With LDA, we obtain for rhombohedral GaSc3O6 (#146) (remark: doubtful) a hole mass (harmonic mean over directions) of 1.370 m_e.

With LDA, we obtain for tetragonal WO3 (#129) ((001) biaxial strain, ε = -2%) (remark: doubtful) a hole mass (harmonic mean over directions) of 1.583 m_e.

With mBJ, we obtain for monoclinic PbZrGeSiO8 (#3) (remark: doubtful) a hole mass (harmonic mean over directions) of 1.846 m_e.

Calculations on rhombohedral ScSbSe2Te (#160) with PBE+D2 yield a hole mass (harmonic mean over directions) of 0.562 m_e.

Calculations on orthorhombic LaSO (#64) (+0.75% [100] uniaxial strain) with PBE (remark: doubtful) yield a hole mass (harmonic mean over directions) of 0.876 m_e.

Calculations on monoclinic Ti2HfSiO8 (#6) (-1.5% [010] uniaxial strain) with LDA (remark: doubtful: the differences between the cells may be largely numerical noise or rounding) yield a hole mass (harmonic mean over directions) of 1.876 m_e.

With PBEsol, we obtain for InAl2F9 (P4/mmm) a hole mass (harmonic mean over directions) of 2.833 m_e.

With r²SCAN, we obtain for maricite MnNaPO4 (remark: not the ground state; doubtful) a hole mass (harmonic mean over directions) of 4.894 m_e.

With PW91, we obtain for GeSi3O8 (P3) (-2% biaxial strain in the (11-20) plane) a hole mass (harmonic mean over directions) of 1.836 m_e.

With LDA, we obtain for rhombohedral Zr3HfO8 (#166) a hole mass (harmonic mean over directions) of 0.714 m_e.

Calculations on InAl2GaPAs3 (Pm) (+1.5% biaxial strain in the (001) plane) with RPBE yield a hole mass (harmonic mean over directions) of 0.178 m_e.

With GLLB-SC, we obtain for orthorhombic AlGa5P6 (#21) ((001) biaxial strain, ε = -2.4%) a hole mass (harmonic mean over directions) of 0.272 m_e.